Relaxed structures from a DFT study of Mg on Ga's site next to O on As's site in GaAs (F-43m)

They can include metastable forms, forms that only their symmetry keeps from distorting, and reference structures, such as a clean host or a free molecule. Many lattices were held, and may come from another functional. Learned potentials proposed many of the starting structures, and made any amorphous part.

A supercell with the defect (107 As, 107 Ga, 1 Mg and 1 O atoms, charge -2), relaxed in r2SCAN:
216
Lattice="0 0 -17.0037 17.0042 0 0 0 -17.0043 0" pbc="T T T"
Ga 8.511 -14.174 -17
Ga 2.868 -14.127 -16.969
Ga 0.004 -11.329 -17.002
Ga 5.679 -11.314 -17.002
Ga 14.161 -8.508 -17.001
Ga 16.974 -5.652 -16.977
Ga 5.648 -0.016 -16.935
As 1.422 -4.176 -15.699
As 4.151 -1.453 -15.687
As 15.731 -1.4 -15.719
As 7.098 -15.579 -15.578
As 12.77 -15.599 -15.595
As 9.926 -12.757 -15.583
As 15.593 -12.754 -15.585
As 4.277 -12.713 -15.561
As 1.418 -9.91 -15.586
As 7.09 -9.901 -15.584
As 12.746 -9.926 -15.584
As 4.236 -7.058 -15.602
As 9.916 -7.07 -15.589
As 15.574 -7.104 -15.582
As 7.049 -4.235 -15.604
As 12.776 -4.235 -15.599
As 9.92 -1.418 -15.59
As 1.47 -15.527 -15.533
Ga 14.262 -0.027 -14.257
Ga 0.01 -14.155 -14.153
Ga 5.679 -14.168 -14.159
Ga 11.351 -14.183 -14.172
Ga 2.836 -11.314 -14.158
Ga 8.504 -11.331 -14.171
Ga 14.17 -11.341 -14.17
Ga 5.654 -8.473 -14.184
Ga 11.33 -8.495 -14.175
Ga 16.999 -8.499 -14.164
Ga 14.173 -5.668 -14.175
Ga 2.779 -5.598 -14.249
Ga 8.479 -5.643 -14.19
Ga 0.026 -2.873 -14.219
Ga 5.599 -2.776 -14.239
Ga 11.35 -2.833 -14.181
Ga 2.903 -0.016 -14.19
Ga 8.504 -0.002 -14.165
As 15.597 -15.597 -12.763
As 9.919 -9.916 -12.753
As 1.42 -7.06 -12.778
As 7.08 -7.071 -12.758
As 12.749 -7.082 -12.755
As 4.234 -4.235 -12.789
As 9.915 -4.242 -12.763
As 15.585 -4.239 -12.762
As 1.422 -1.415 -12.783
As 7.067 -1.421 -12.771
As 12.797 -1.408 -12.796
As 4.259 -15.579 -12.74
As 9.928 -15.592 -12.75
As 12.758 -12.761 -12.75
As 1.425 -12.743 -12.742
As 7.093 -12.748 -12.745
As 4.254 -9.901 -12.747
As 15.587 -9.926 -12.748
Ga 0 -5.659 -11.35
Ga 5.648 -5.643 -11.359
Ga 2.828 -2.827 -11.355
Ga 2.838 -14.174 -11.327
Ga 8.508 -14.175 -11.33
Ga 14.176 -14.191 -11.339
Ga 0 -11.343 -11.328
Ga 5.666 -11.331 -11.333
Ga 11.338 -11.339 -11.337
Ga 2.826 -8.478 -11.344
Ga 8.495 -8.495 -11.342
Ga 14.168 -8.5 -11.34
Ga 11.328 -5.662 -11.344
Ga 8.491 -2.825 -11.347
Ga 14.174 -2.834 -11.343
Ga 0.016 -0.017 -11.349
Ga 5.673 -0.002 -11.334
Ga 11.36 -0.011 -11.35
As 1.418 -15.596 -9.916
As 7.088 -15.592 -9.909
As 12.761 -15.599 -9.913
As 4.255 -12.757 -9.912
As 9.922 -12.756 -9.916
As 15.591 -12.771 -9.915
As 1.421 -9.924 -9.926
As 7.085 -9.916 -9.919
As 12.754 -9.922 -9.92
As 4.249 -7.07 -9.922
As 9.916 -7.083 -9.922
As 15.586 -7.082 -9.927
As 1.417 -4.246 -9.922
As 7.075 -4.243 -9.923
As 12.748 -4.248 -9.926
As 4.248 -1.418 -9.918
As 9.919 -1.417 -9.919
As 15.592 -1.42 -9.919
Ga 0.002 -14.193 -8.485
Ga 5.666 -14.183 -8.487
Ga 11.337 -14.183 -8.501
Ga 2.833 -11.346 -8.497
Ga 8.5 -11.339 -8.5
Ga 14.17 -11.35 -8.505
Ga 0 -8.512 -8.521
Ga 5.663 -8.495 -8.508
Ga 11.334 -8.502 -8.504
Ga 2.831 -5.657 -8.493
Ga 8.494 -5.663 -8.51
Ga 14.169 -5.662 -8.506
Ga 0.002 -2.838 -8.491
Ga 5.657 -2.833 -8.488
Ga 11.344 -2.831 -8.494
Ga 2.825 -0.015 -8.488
Ga 8.488 -0.011 -8.477
Ga 14.18 -0.013 -8.485
As 4.243 -15.599 -7.068
As 9.925 -15.599 -7.077
As 15.601 -15.614 -7.056
As 1.419 -12.768 -7.071
As 7.088 -12.761 -7.081
As 12.754 -12.764 -7.084
As 4.254 -9.926 -7.092
As 9.918 -9.922 -7.085
As 15.585 -9.924 -7.097
As 1.416 -7.111 -7.111
As 7.083 -7.083 -7.089
As 12.75 -7.086 -7.088
As 15.587 -4.261 -7.083
As 4.239 -4.235 -7.063
As 9.912 -4.248 -7.09
As 1.415 -1.425 -7.065
As 12.778 -1.437 -7.06
As 7.042 -1.408 -7.041
Ga 8.499 -14.191 -5.662
Ga 14.174 -14.186 -5.664
Ga 0.001 -11.331 -5.672
Ga 5.668 -11.341 -5.668
Ga 11.333 -11.35 -5.668
Ga 2.837 -8.508 -5.677
Ga 8.498 -8.5 -5.67
Ga 14.168 -8.512 -5.67
Ga 0.007 -5.699 -5.686
Ga 5.663 -5.668 -5.665
Ga 11.333 -5.662 -5.669
Ga 8.494 -2.834 -5.664
Ga 11.353 -0.013 -5.658
Ga 2.83 -14.197 -5.634
Ga 2.792 -2.861 -5.602
Ga 14.23 -2.83 -5.608
Ga 16.978 -0.061 -5.605
Ga 5.581 -0.027 -5.576
As 15.578 -12.739 -4.26
As 1.416 -9.917 -4.252
As 7.09 -9.926 -4.251
As 12.741 -9.924 -4.254
As 4.256 -7.104 -4.264
As 9.911 -7.082 -4.252
As 15.577 -7.1 -4.261
As 1.368 -4.306 -4.262
As 12.755 -4.26 -4.252
As 7.075 -4.239 -4.253
As 1.392 -15.604 -4.207
As 7.075 -15.597 -4.241
As 12.782 -15.614 -4.237
As 4.253 -12.754 -4.245
As 9.923 -12.771 -4.247
As 9.919 -1.42 -4.246
As 15.707 -1.538 -4.131
As 4.119 -1.4 -4.107
Ga 2.861 -5.652 -2.864
Ga 14.234 -0.061 -2.86
Ga 5.685 -14.156 -2.824
Ga 11.353 -14.193 -2.832
Ga 16.995 -14.139 -2.843
Ga 2.836 -11.329 -2.83
Ga 8.51 -11.343 -2.833
Ga 14.166 -11.331 -2.833
Ga 0.006 -8.487 -2.828
Ga 5.674 -8.5 -2.839
Ga 11.317 -8.511 -2.834
Ga 8.488 -5.659 -2.834
Ga 14.153 -5.698 -2.826
Ga 5.618 -2.873 -2.808
Ga 11.347 -2.838 -2.832
Ga 8.489 -0.017 -2.818
Ga 2.716 -16.905 -2.592
Ga 0.322 -2.814 -2.514
As 15.578 -4.305 -1.466
As 9.922 -15.596 -1.416
As 15.631 -15.604 -1.442
As 4.304 -15.527 -1.364
As 12.767 -12.768 -1.415
As 1.424 -12.746 -1.41
As 7.096 -12.743 -1.409
As 4.252 -9.91 -1.416
As 9.912 -9.924 -1.413
As 15.586 -9.917 -1.418
As 1.411 -7.062 -1.423
As 7.06 -7.06 -1.414
As 12.728 -7.11 -1.418
As 4.139 -4.177 -1.412
As 9.916 -4.247 -1.417
As 7.055 -1.415 -1.412
As 12.773 -1.425 -1.419
O 1.749 -0.589 -1.085
Mg 2.332 -2.4 -0.502
Ga 0.242 -16.905 -0.117
Ga 5.589 -5.598 -0.055
Ga 14.204 -14.197 -0.004
Ga 11.341 -11.346 -0.001
Ga 2.821 -8.477 -0.013
Ga 8.494 -8.478 -0.008
Ga 11.345 -5.657 -0.003
Ga 14.236 -2.86 -0.042
Ga 8.483 -2.827 -0.006
Ga 11.35 -0.015 -0.009
